Calculated properties

With r2SCAN meta-GGA, we obtain for orthorhombic CoCu2Pt2Pd4 [Imm2] a total magnetic moment per atom of 0.35 μ_B/atom.
Calculations on cubic Ru2CoSi [F-43m] (same cell size and shape as Fe2CoSi) with optB88-vdW yield a total magnetic moment per atom of 0.40 μ_B/atom.
With DFT (PBEsol), we obtain for tetragonal V2Al [I4/mcm] a total magnetic moment per atom of 0.18 μ_B/atom.
Calculations on orthorhombic CoNiCu3 [Imm2] with DFT (PBEsol) yield a total magnetic moment per atom of 0.41 μ_B/atom.
With DFT (PBEsol), we obtain for rhombohedral ZrMnZn3Hg [R3m] (+2.4% [0001] uniaxial strain) a total magnetic moment per atom of 0.22 μ_B/atom.
Calculations on orthorhombic NaCoCl3 [Cmc21] with rev-vdW-DF2 yield a total magnetic moment per atom of 0.60 μ_B/atom.
Calculations on tetragonal Fe2CoPd9 [P4/mmm] ([001], [100] shear strain component = +2.25%) with DFT (PBEsol) yield a total magnetic moment per atom of 0.98 μ_B/atom.
Calculations on tetragonal Ni8Zn [I4/mmm] with HSE06 hybrid DFT yield a total magnetic moment per atom of 0.61 μ_B/atom.
Calculations on Tl2MnGeTe4 [I-42m] with r2SCAN meta-GGA yield a total magnetic moment per atom of 0.00 μ_B/atom.
With r2SCAN meta-GGA, we obtain for Rb2TlRuF6 [Fm-3m] a total magnetic moment per atom of 0.10 μ_B/atom.
With HSE06 hybrid DFT, we obtain for rhombohedral FePdF6 [R-3] a total magnetic moment per atom of 0.50 μ_B/atom.
With r2SCAN meta-GGA, we obtain for trigonal Mn2Ga2Si [P-3m1] (ferromagnetically ordered) a total magnetic moment per atom of 0.90 μ_B/atom.